Calculated properties

At the DD-RSH-CAM level, interstitial Na in monoclinic boron carbide (B4C) (Cm, no. 8) (remark: this charge state isn't settled) shows a distance between Na and its nearest neighbor B in the -1 charge state of 2.01 Å.